Computed values

Crystal & Space group & Case & Method & Result \\
\hline
LaAuS & C2/m & - & r2SCAN+rVV10 & formation energy -1.54 eV/atom \\
BiInTeSe & #166 & - & r2SCAN with spin-orbit coupling & inversion energy by r2SCAN (negative if inverted) 0.57 eV \\
perovskite BaZrS3 & - & element: Ba & r2SCAN, harmonic & root-mean-square displacement of Ba along one axis at 298 K by r2SCAN 0.101 Å \\
CPN3 & P21 & - & r2SCAN+rVV10 & magnetic moment 0.00 μB/atom \\